First-principles data

hydroxylated (-111) surface of monoclinic HfO2 with 2.3 terminal OH/nm² and 2.3 bridging OH/nm², those unreacted O-H bonds that were held in place (3 per cell) around the step O-H* + MoF6 → O-MoF5* + HF, supercell cross-section 1.3 nm² by finite-field PBEsol (remark: not checked against measurements; other bonds also changed, which the equation doesn't show; the product may have lower forms; each bond is taken as a local mode) => total IR intensity of their stretching modes after the reaction step (electric field normal to the surface) 58 km/mol